Simulation summary

With rev-vdW-DF2, we obtain for Ca11Bi2O11 (#53) a calculated electronic band gap of 0.00 eV.

With r2SCAN, quasi-harmonic to first order, we obtain for Cu13Cd2Sn3 (#119) a mean linear thermal expansion coefficient at 300 K from r2SCAN of 20.2 ×10⁻⁶ K⁻¹, a Grüneisen γ (300 K, r²SCAN) of 2.54 and a thermal pressure coefficient αK_T at 300 K calculated with r²SCAN of 7.15 MPa/K.

With r²SCAN, we obtain for the (10-11) surface plane of SrRu2O6 (#162) a surface energy per unit area of 0.87 J/m^2.

With r²SCAN, we obtain for layered LiRhO2 a ρ of 6.27 g cm⁻³, a formation energy with respect to competing phases of -15 meV per atom and an atomization energy per atom of 4.60 eV per atom.